* MgV4GaC2 in P-6m2: PET-OMAD-S (machine-learned potential) average volume per atom 12.2 A^3/atom
* Ta3NbC2N2 in Pmm2: PET-OMat-S (machine-learned potential) average volume per atom 11.3 A^3/atom